## amorphous SiO2 with 4.1 OH per nm², C atom (in a molecule with no bond to the surface; bonded to 2 H, N and C; one of 4 alike) of intact adsorbed SiH2(NEt2)2, coverage 0.69 per nm²
r2SCAN on r2SCAN+rVV10 geometries results
remark: one small patch, and a learned potential made the glass; the surface is metastable, as it has a lower form
Bader charge of C (ground state): 0.42 e
Bader charge of C (with the core hole, counting its charge): -0.74 e
adsorbate's gain of Bader electrons with the core hole (which overstates the charge transfer): 0.06
range of the initial-state C 1s shifts over the like atoms (highest less lowest): 0.45 eV

## Si(100)-(2×1) with one OH and one H coadsorbed on each dimer in a non-alternating arrangement along the row, C atom (in C2H4O; bonded to H, O and C, and to Si of the surface) of reacted MeCHO (inserted into a surface Si-Si bond), surface coverage 0.85 nm⁻²
r2SCAN on r2SCAN+rVV10 geometries results
remark: other products may be lower
Bader charge of C (ground state): -0.14 e
Bader charge of C (with the core hole, counting its charge): -0.82 e
adsorbate's gain of Bader electrons with the core hole (which overstates the charge transfer): 0.36

## hydroxylated m-HfO2(-111) with terminal and bridging OH coverages of 2.3 and 2.3 nm⁻², C atom (bonded to 2 H, C and Al, and to Hf of the surface) of intact adsorbed AlEt3, surface coverage 0.76 nm⁻²
r2SCAN on r2SCAN+rVV10 geometries results
remark: a bond of the surface opens
Bader charge of C (ground state): -0.63 e
Bader charge of C (with the core hole, counting its charge): -1.30 e
adsorbate's gain of Bader electrons with the core hole (which overstates the charge transfer): 0.18

## hydroxylated (0001) surface of α-Al2O3 with a bridging OH density of 15.3 nm⁻², C atom (in a molecule with no bond to the surface; bonded to 2 H, O and C) of intact adsorbed EtOH, surface coverage 0.73 nm⁻²
r2SCAN on r2SCAN+rVV10 geometries results
Bader charge of C (ground state): 0.59 e
Bader charge of C (with the core hole, counting its charge): -0.55 e
adsorbate's gain of Bader electrons with the core hole (which overstates the charge transfer): 0.08

## TiN(111), with a full layer of O in the places of the next N, and H on one O in three, C atom (in a molecule with no bond to the surface; bonded to 3 H and N; one of 3 alike) of intact adsorbed NMe3, coverage 1.08 per nm²
r2SCAN on r2SCAN+rVV10 geometries results
remark: an idealized termination; the hole is probably overscreened in this small cell; a charge-transfer final state, so the main line may lie higher
Bader charge of C (with the core hole, counting its charge): -0.86 e
adsorbate's gain of Bader electrons with the core hole (which overstates the charge transfer): 0.61

## bare Ru(0001), C atom (in C2H3O; bonded to O and C, and to Ru of the surface) of reacted MeCHO (split into C2H3O (on Ru) and H (on Ru)), coverage 0.99 per nm²
r2SCAN on r2SCAN+rVV10 geometries results
remark: other products may be lower
Bader charge of C (ground state): 0.61 e
Bader charge of C (with the core hole, counting its charge): -0.26 e
adsorbate's gain of Bader electrons with the core hole (which overstates the charge transfer): 1.08

## Mo(110), with half a layer of O in threefold hollows (2×1), C atom (in CO; bonded to O, and to 2 Mo of the surface) of reacted tricarbonyl(1,3-cyclohexadiene)ruthenium (split into C8H8O2Ru (on Mo and O) and CO (on Mo)), coverage 0.89 per nm²
r2SCAN on r2SCAN+rVV10 geometries results
remark: other products may be lower
Bader charge of C (ground state): 0.64 e
Bader charge of C (with the core hole, counting its charge): -0.03 e
adsorbate's gain of Bader electrons with the core hole (which overstates the charge transfer): 1.10

## pristine Ir(111), C atom (in CH3Al; bonded to 3 H and Al) of reacted AlHMe2 (split into CH3Al (on Ir), H (on Ir) and CH3 (on Ir)), surface coverage 0.98 nm⁻²
r2SCAN on r2SCAN+rVV10 geometries results
remark: other products may be lower
Bader charge of C (ground state): -0.76 e
Bader charge of C (with the core hole, counting its charge): -1.36 e
adsorbate's gain of Bader electrons with the core hole (which overstates the charge transfer): 0.52